Computed values

Compound  Space group  Theory  ωp,intra [eV]
ThCr2Si2-type Pd2SrSb2  -  r2SCAN, from the optical spectrum  5.17
CaAu2  P6/mmm  r2SCAN+rVV10, from the optical spectrum  6.02